Simulation summary

Formula	Symmetry	Theory	Remark	E_mix (ref. YVO4 and YAsO4, both I41/amd) [meV/atom]
As1 O8 V1 Y2	I-4m2	HSE	doubtful: it includes the strain energy of another functional's geometry	-0.164